Simulation summary

Within the RPA on a reaction (on r²SCAN's orbitals), Ga1 Rh2 Zr1 (I4/mmm) is found to have a ΔE_RPA for Ga(s) release of 1.22 eV per Ga atom.
N2 Ta1 Y1 (1 1 2) (Pnma) was studied in r2SCAN, where its E_vac − EF equals 3.6 eV.